First-principles data

Formula; Space group; Functional; Volume [Å³ per atom]
tetragonal V2PdCu; P4/mmm; HSE06 hybrid DFT; 13.1